DFT results

Crystal; Theory; d_min(N–Ru), adsorbate N to surface Ru [Å]; Length of the longest C-N bond within the adsorbed species [Å]
N(CH₃)₃ on the mixed aluminum/ruthenium-terminated RuAl (110) surface; rev-vdW-DF2; 2.36; 1.49